r2SCAN with HSE06 band edges gives the zinc/β-Ga2O3(-201) contact (remark: this method failed its lab check) a Schottky barrier to the conduction band of 0.51 eV and a Schottky barrier to the valence band of 3.68 eV. r2SCAN+rVV10 with HSE06 band edges predicts that the cobalt(10-10)–single-layer bismuth selenide interface (remark: the sheet didn't stay whole; this method failed a lab check: a barrier's change between two contacts, against spectra) has a Schottky barrier to the conduction band of -0.632 eV.